DFT results

Calculations on Mg on C's site next to O on C's site in C [Fd-3m] (charge 0, spin 1, about Cs symmetry, nucleus: Mg with 1 O at 1.73 Å and 10 C at 1.83 to 2.59 Å, part of the defect, 2.43 Å from the atom with the most spin) with HSE06 (remark: the ground state is unsure) yield a ²⁵Mg quadrupolar coupling constant C<sub>Q</sub> of 30.8 MHz, a quadrupole asymmetry parameter of 0.40, a Voronoi spin population of the atom of 0.068 electrons, a N<sub>s</sub>↑ − N<sub>s</sub>↓ in the atom's PAW sphere of -0.004 electrons, a net p-electron spin within the atom's projector augmented-wave sphere of 0.026 electrons and a d-orbital spin population in the atom's PAW sphere of 0.021 electrons.

Calculations on an O atom (bonded to 2 Si at 1.73 to 1.77 Å and 1 Al at 1.81 Å; 3.3 Å from the defect's centre; 1.4 Å into the amorphous SiO2 from the interface) at an O vacancy with added H (charge +3; 0.6 Å into the amorphous Al2O3 from the interface) in a stack of amorphous Al<sub>2</sub>O<sub>3</sub>/amorphous SiO<sub>2</sub> heterostructure with PBEsol ΔSCF on HSE06 geometries (remark: atoms' shifts narrowly missed their lab check; one small model of the interface; includes a wider rearrangement of the stack; atoms move off their sites; the passivant doesn't stay bonded at the defect) yield a XPS binding-energy shift of O 1s from the same atom's defect-free value of 3.64 eV, an initial-state contribution to the O 1s core-level shift relative to the same atom without the defect of 3.50 eV and a screening part of the defect-induced O 1s core-level shift (same atom, with vs. without the defect) of 0.14 eV.

Calculations on the reaction CH3* + H* → CH4(g) (recombinative desorption) at an adatom and the nearest rest atom (Ge-CH3 and Ge-H) on otherwise clean adatom-terminated Ge(111)(2×2) (1.66 nm² cell) with RPBE//r2SCAN+rVV10 (remark: r2SCAN+rVV10 missed its lab check on barriers) yield a forward activation energy of 2.22 eV and an activation energy of the reverse reaction starting from the adsorbed products of 2.41 eV.

Calculations on SiCl<sub>4</sub>* → SiCl<sub>3</sub>* + Cl* on Co/Si-terminated CoSi(100) with 1.9 EtCp/nm² preadsorbed (1.56 nm² cell) with r2SCAN+rVV10//rev-vdW-DF2 (remark: the same calculation in rev-vdW-DF2 missed its lab check on clean surfaces' barriers; DFT didn't follow the whole path; the slab's lower magnetic state isn't used) yield a barrier height from the adsorbed reactant to the transition state of 0.49 eV.

Calculations on an O atom (bonded to 4 Zn; 3.71 Å from the defect) at an O vacancy with one H 4.6 Å away (charge -1; as H on metal; the missing O was bonded to 3 In and 1 Zn; the metals nearest to the vacant site are In at 1.7 Å, In at 2.3 Å, In at 2.5 Å, In at 2.5 Å and Zn at 3.5 Å) in amorphous In-Zn oxide (In:Zn = 1:1) with r2SCAN (remark: such values missed their lab check; a learned potential made the glass; it may ionize in a larger cell; metals trap two of the electrons, and in HSE06 such forms are almost never as stable as charge +1; the sign means little, as η is near 1) yield a NQCC C_Q for ¹⁷O of 2.25 MHz and a η (EFG) of 0.96.

With HSE06, we obtain for Mo at an interstitial site (Mo<sub>i</sub>) in tellurium-I (remark: a lower state may be missing; a further charge may be stable; this method missed its lab check) a lowest value of q among the stable charge states of 0.00 e.

With PBEsol, we obtain for polar orthorhombic Hf<sub>0.5</sub>Zr<sub>0.5</sub>O<sub>2</sub> (space group Pca2_1) with 6.25% of the cations replaced by La and 3.12% of the anions replaced by H (stress-free, one quasi-random Hf15Zr15La2O62H2 cell, single domain, axis 1 the long one and 3 along the polarization as counted from fluorite) (remark: not checked against measurements) an elastic modulus C11 of 348 GPa, an elastic modulus C22 of 361 GPa, an elastic modulus C33 of 352 GPa, an elastic modulus C23 of 125 GPa, an elastic modulus C13 of 110 GPa and an elastic modulus C12 of 141 GPa.

With r2SCAN+rVV10 on rescaled rev-vdW-DF2 geometries, we obtain for H in place of one Si atom 1.9 Å below the Co/Si-terminated CoSi2(110) surface (remark: the same calculation in rev-vdW-DF2 missed its lab check on pure metals) a defect formation energy of substitutional H at Si site, referenced to gaseous ½ H<sub>2</sub> and elemental solid Si of 1.75 eV and an E<sub>seg</sub> (vs. equivalent site 3.8 Å deep, negative when this site is preferred) of -0.45 eV.

Calculations on a vacancy–N defect pair (VSe–NSe) in sphalerite zinc selenide (charge +1, Cs symmetry, local vibrational mode: the 2nd highest of 4) with r2SCAN (remark: the structure may be metastable in r2SCAN) yield a fractional contribution of the defect's nitrogen atom to the kinetic energy of the mode of 0.92, a kinetic energy fraction of the mode localized on the larger contributor of the 2 Zn neighbors at 1.97 Å from the defect N of 0.04, a fraction of the mode's kinetic energy on a Zn atom 1.97 Å from the defect's N atom (smaller fraction of 2 such atoms) of 0.04 and a tilt of the defect N atom's oscillation direction away from ⟨110⟩ of 0 degrees.

Calculations on a 4-atom Sn cluster on Si(111), with one CH3 on each top Si atom (lowest form found, unreacted with the surface) with rev-vdW-DF2 (remark: the same calculation in r2SCAN+rVV10 missed its lab check) yield an energy gain per atom on clustering of isolated adatoms (positive if clustering is favorable) of 2.04 eV and a binding energy relative to separate adsorbed clusters of 2 and 2 atoms (positive if bound) of 3.81 eV.

Calculations on the homogeneous gas-phase protolytic reaction between Al(C<sub>2</sub>H<sub>5</sub>)<sub>2</sub>(NH<sub>2</sub>) and NH<sub>3</sub> producing Al(C<sub>2</sub>H<sub>5</sub>)(NH<sub>2</sub>)<sub>2</sub> and C<sub>2</sub>H<sub>6</sub> with ωB97X-D3(BJ) yield a new Al–N bond length in the first product of 1.78 Å, a Mayer's bond order for the new aluminum-nitrogen bond in the first-listed product of 1.18, a Hirshfeld atomic charge of aluminum in product 1 of 0.57 e, a length of the new hydrogen–carbon bond in the second reaction product of 1.10 Å and a H–C Mayer bond order in the second product (new bond) of 0.98.

Calculations on Be replacing Cd (BeCd) in wurtzite cadmium selenide with HSE06 yield a sole stable charge state of 0.00 e.

With r2SCAN, we obtain for a free-standing 1.01 nm diameter [100] nanowire of TiAl [P4/mmm] (indices of the four-atom cell, 20 atoms per repeat, as Al10Ti10) (remark: magnetic here, unlike the bulk, perhaps spuriously) a mean change in bond length after relaxation, relative to the as-cut structure of -1.6 % and a maximum wire width measured from nucleus to nucleus of 8.7 Å.

Calculations on interstitial H near the interface of orthorhombic Hf0.5Zr0.5O2(100) on amorphous Al2O3 (6.4 Å into the orthorhombic Hf0.5Zr0.5O2 from interface 1, bonded to 1 O at charge +1, bonded to 1 Hf + 2 Zr at charge -1, Fermi level at the VBM of orthorhombic Hf0.5Zr0.5O2, against H2 molecules) with HSE06 (remark: one site in one model; not checked against measurements) yield a formation energy (q = +1) of -2.63 eV and a formation energy (q = -1) of 5.13 eV.

Calculations on the band of the antisymmetric C-H stretch of CH3 bonded to C (4 modes per cell) at the reacting site after the step Ru(dmbd)(CO)3 → Ru(dmbd)(CO)2* + CO (dmbd = 2,3-dimethylbutadiene) on hydroxylated α-Al2O3(0001), with 15.3 bridging OH per nm² (1.4 nm² cell) with r2SCAN+rVV10 (remark: the product may have lower forms) yield a mean bond length ⟨r⟩ of the stretching bonds of 1.092 Å and a Cartesian force constant of the bonded pair projected onto the bond axis of 30.1 eV/Å².

With TASK, we obtain for the H-decorated V_S near the interface between amorphous HfO<sub>2</sub> and monolayer WS<sub>2</sub> (1.5 Å into the monolayer WS2 from interface 1) (remark: one site in one model; one charge is only metastable; the passivant doesn't stay bonded at the defect; its depth differs with its charge; the same calculation in HSE06 missed its lab check) a Fermi level at the 0/-1 charge-state crossover, relative to the monolayer WS<sub>2</sub> VBM of 1.86 eV and a Fermi level at the -1/-2 charge-state crossover, relative to the monolayer WS<sub>2</sub> VBM of 2.09 eV.

With r2SCAN on HSE06 geometries, we obtain for a Sn–Li defect pair (SnGa–LiGa) in wurtzite gallium nitride [P6<sub>3</sub>mc] (charge 0, spin 1/2, about C1 symmetry, nucleus: N with 4 Ga at 1.95 Å, 2.99 Å from the atom with the most spin) a C<sub>Q</sub>(¹⁴N) of 0.22 MHz and a Voronoi spin population of the atom of 0.053 electrons.

Calculations on a freestanding (100) thin film (t = 1.07 nm) of copper (Cu) [Fm-3m] (6 atomic layers, with 7.8 Cl atoms/nm² adsorbed in an ordered layer on the top face) with r2SCAN yield a vertical distance of chlorine above the slab's uppermost atom of 1.65 Å and a minimum distance between adsorbed Cl and its nearest Cu neighbor of 2.44 Å.

Calculations on Gd on Cd's site in wurtzite CdS [P63mc] with r2SCAN+rVV10 yield a Bader charge on Gd for defect charge state q = +1 of 1.93 e.

With rev-vdW-DF2, we obtain for an antiparallel bilayer of CdI2-type ZnBr2 on HfSe2 in AbC CbA stacking (sites lettered from the bottom, anions in capitals, strained to a common lattice) (remark: not checked against measurements; sensitive to the choice of valence shells) an energy referenced to the AbC AcB stacking order of 64.05 meV per unit cell and a spacing of the atomic planes bounding the van der Waals gap of 3.736 Å.

Calculations on β-phase Si<sub>3</sub>N<sub>4</sub>(0001) with 6.0 OH and 6.0 NH per nm² and 5.3 HCl per nm² adsorbed on it (1.50 nm² cell) with RPBE//r2SCAN+rVV10 (remark: a rebuilt layer, which a real surface needn't reach; the starting surface has a lower form) yield a ΔE<sub>vac</sub> vs. the unmodified surface (referenced to the potential deep in the slab) of 0.59 eV.

With DD-r2SCAN, we obtain for a H–Ca defect pair (H<sub>i</sub>–Ca<sub>Zr</sub>) in monoclinic zirconia [P2<sub>1</sub>/c] (in its lowest form at each charge) (remark: the pair may not be bound; not checked against measurements) an ε(−1/−3) − E<sub>v</sub> of 4.88 eV, a pressure coefficient of ε(-1/-3) − E<sub>V</sub> of 17 meV/GPa and a pressure coefficient of the depth of the (-1/-3) charge transition level below the conduction band edge of -15 meV/GPa.

Calculations on an In atom (bonded to 5 O at 2.08 to 2.21 Å) in amorphous oxide of In and Ga in the atomic ratio 1:2 (defect-free, quenched sample 8) with HSE06 on r2SCAN geometries (remark: such values missed their lab check, which had only other elements; a learned potential made the glass) yield a quadrupole coupling constant C_Q of ¹¹⁵In of 183 MHz.

Calculations on the Si–Si bond-breaking reaction of NH<sub>4</sub>⁺/F⁻ with SiH<sub>2</sub>F-SiH<sub>3</sub>, a cluster model for silicon, in water (3 further explicit waters, etchant at 1 mol/L, its parts already together, associative path) with ωB97M-V/C-PCM//B3LYP-D4 (remark: this method missed its lab check; the change with temperature is unreliable) yield a decadic logarithm of the Eyring–Polanyi rate per bond in s⁻¹ at 80 °C with the pre-formed etchant complex at 1 mol dm⁻³ of 2.3.

With r2SCAN, we obtain for I at an interstitial site (I<sub>i</sub>) in iridium oxide (IrO<sub>2</sub>) [P4<sub>2</sub>/mnm] (under 1 bar of I2, if no compound forms) (remark: not checked against measurements; the small cell strains the interstitial, raising its energy) a common logarithm of the equilibrium I-to-host atom ratio in solid solution at 100 °C of -122.1, a common logarithm of the equilibrium I-to-host atom ratio in solid solution at 400 °C of -70.0 and a common logarithm of the equilibrium I-to-host atom ratio in solid solution at 800 °C of -45.8.

Calculations on MoSSe (Se-Mo-S upward) atop MoSSe (S-Mo-Se upward), AbA AbA stacked (at +4% biaxial strain, sites lettered from the bottom, anions in capitals) with optB86b-vdW (remark: not checked against measurements; sensitive to the choice of valence shells) yield a ΔE<sub>tot</sub> w.r.t. AbA BcB stacking of 79.12 meV per unit cell and a spacing of the atomic planes bounding the van der Waals gap of 3.803 Å.

With HSE06 ΔSCF on r2SCAN geometries, we obtain for a Si–Al defect pair (SiB–AlB) in h-boron nitride [P6<sub>3</sub>/mmc] (at the measured lattice, charge -1, atom: N with 1 B at 1.40 Å, 1 Si at 1.72 Å and 1 Al at 1.74 Å, 1.7 Å from the defect) (remark: such values missed their lab check) a N 1s core-electron binding energy shift (ΔCEBE) relative to the pristine lattice of -2.67 eV.

Calculations on an In atom (neighbours O at 2.08, 2.14, 2.16, 2.21, 2.41 and 2.43 Å; nearest metal Ga at 3.08 Å; 5.07 Å from the defect) at an O vacancy with one H 3.4 Å away (charge 0; as H on metal; the missing O was bonded to 2 In and 2 Ga; the metals nearest to the vacant site are In at 2.2 Å, In at 2.3 Å, Zn at 2.4 Å, In at 2.7 Å and Ga at 3.2 Å) in amorphous InGaZnO_x (In/Ga/Zn molar ratio 2/3/1) with LAK on r2SCAN geometries (remark: a learned potential made the glass; this form is never the stable one in HSE06) yield a N<sub>s</sub>↑ − N<sub>s</sub>↓ in the atom's PAW sphere of 0.003 electrons, an α minus β p-electron population in the atom's PAW sphere of 0.001 electrons and a d-projected spin population within the atomic PAW sphere of 0.000 electrons.

With r2SCAN with half a core hole, we obtain for an O atom (neighbours In at 2.09 Å (which has 5 O), In at 2.10 Å (5 O), In at 2.13 Å (5 O), In at 2.26 Å (5 O); 2.72 Å from the defect) at an O vacancy (charge 0; the missing O was bonded to 3 In and 2 Zn; nearest metals In at 1.5 Å, In at 2.3 Å, In at 2.4 Å, Zn at 2.4 Å and Zn at 2.5 Å) in amorphous InGaZnO_x (In/Ga/Zn molar ratio 4/1/1) (remark: such values missed their lab check; a learned potential made the glass) a chemical shift of the O K absorption edge onset vs. the same atom with the defect absent of -0.35 eV and an O K-edge XAS centroid shift vs. the same atom in the defect-free structure of -0.14 eV.

Calculations on grain-boundary diffusion of Be along the Σ11 (113)[1-10] symmetric tilt boundary of fcc Rh with PBEsol (remark: the same calculation in r2SCAN missed its lab check) yield a migration barrier of the Be_Rh–V_Rh complex in the [1-10] direction of 1.14 eV, a migration barrier of the Be_Rh–V_Rh complex in the [33-2] direction of 1.43 eV, an E<sub>m</sub>(Be_i) along [1-10], interstitial or interstitialcy of 2.60 eV and an E<sub>m</sub>(Be_i) along [33-2], interstitial or interstitialcy of 2.98 eV.

With RPBE on r2SCAN geometries, we obtain for Zn replacing N (ZnN) in N<sub>6</sub>Ta<sub>5</sub> [P6<sub>3</sub>/mcm] (remark: not checked against measurements) a Zn impurity formation energy, referenced to bulk Zn and N<sub>2</sub> of 3.47 eV.

Calculations on the reaction 1/3 Al(CH3)3(g) + CoCl2(g) → Co(s) + 1/3 AlCl3(g) + CH3Cl(g) with ωB97M(2) with measured sublimation enthalpies (remark: the same calculation in ωB97M-V missed its lab check) yield an enthalpy change of the reaction at 298 K of -1.57 eV.